Simulation summary

- CuCdGaS3 (C2221), (021) surface: r²SCAN surface energy γ 0.56 J/m2